Simulation summary

Formula, Space group, Functional, Result
Pt12Co6Fe, "R-3, no. 148", r²SCAN, spontaneous magnetization 0.87 T; electron spin polarisation at ε_F -35 %
Sn5Ni6Y3, "Immm, no. 71", r²SCAN, minimum nickel–tin bond distance d_min 2.53 angstrom; minimum yttrium–nickel bond distance d_min 2.90 angstrom
NiMnGe, "P-62m, no. 189", r²SCAN, ⟨ε_2^inter⟩ (800–2500 nm) 30
Al3Ga2Sr3, "P63/mmc, no. 194", r²SCAN, shear modulus μ 31.8 GPa; E 77.4 GPa; Poisson's ratio 0.22; ρ_calc 3.95 g/cm³; bulk modulus (K) 45.4 GPa; universal anisotropy index A^U 0.04
AmCu6O8Cl, "Fm-3m, no. 225", r²SCAN, minimum copper–oxygen bond distance d_min 1.92 angstrom; minimum americium–oxygen bond distance d_min 2.31 angstrom; minimum copper–chlorine bond distance d_min 3.27 angstrom
AlZn2La3, "P-3m1, no. 164", r²SCAN, resistivity–mean free path product along the worst axis 21.1 ×10⁻¹⁶ Ω m²
RuBr4, "P2/m, no. 10", r2SCAN+rVV10, "b-axis hole mass m_h,b 3.0 m_e; hole mass 4° off [101] 5.8 m_e; hole mass 7° off [10−1] 9.5 m_e"
C10H12O2, P-1, r2SCAN+rVV10, heat of formation -0.1 eV per atom